Task: estimate the DD-PBE0 on HSE06 geometries result for W replacing Ti in rutile TiO2 (charge +1, spin 1/2, about D2h symmetry, nucleus: Ti with 6 O at 1.94 to 2.00 Å, 3.6 Å from the atom with the most spin, mean of 4 alike) (remark: not checked against measurements).
Answer: quadrupole coupling eQVzz/h of ⁴⁷Ti -16.8 MHz